{"compound": "Ta₂Fe₃Ga", "space_group": "P6₃/mmc", "system": "(101̄0) surface plane, film thickness 8.3 Å", "method": "HSEsol", "magnetization M [μ_B/atom]": 1.34}
{"compound": "V2CrS4Se2", "space_group": "P3m1", "system": "P substituting for Se (site 2 of 2), 1 in 8", "method": "r2SCAN+rVV10", "remark": "doubtful: the cells may be in different spin or electronic states, so their differences needn't come from the stated change", "lattice constant a [angstrom]": 3.196, "lattice constant c [angstrom]": 19.06, "average distance from the dopant site to its 3 nearest neighbors [angstrom]": 2.317, "relative change in volume per atom [%]": 0.717}
{"compound": "BaScB₂O₆", "space_group": "R3̄", "method": "r2SCAN+D3(BJ)+SOC", "average DOS within approximately ±0.4 eV of the Fermi level [states/eV per atom]": 0.441}
{"compound": "LaCo₂GeN", "space_group": "Cmcm", "method": "MACE-MPA-0 (machine-learned potential)", "bulk modulus [GPa]": 115}
{"compound": "Hf₂S", "space_group": "P3̄m1", "system": "(112̄0) surface plane, film thickness 10.3 Å", "method": "HSE06", "remark": "doubtful: it includes the strain energy of another functional's geometry", "surface formation energy [J/m^2]": 1.90}
{"compound": "La₂Au₃Cu", "space_group": "Pmm2", "system": "neutral lanthanum antisite on the gold site (La_Au) (next to 3 Au), 24-atom simulation cell, with respect to the elemental phases", "method": "optB88-vdW", "remark": "doubtful: it includes the strain energy of another functional's geometry", "E_form [eV]": 1.92}
{"compound": "Sc₅Au₄In", "space_group": "P4/mmm", "method": "PBEsol", "average DOS within approximately ±0.4 eV of the Fermi level [states/eV per atom]": 0.843}
{"compound": "MgPt5Ga", "space_group": "P4/mmm", "system": "Al substituting for Ga, 1 in 4", "method": "HSE06", "substitution energy E_sub [eV]": -0.74}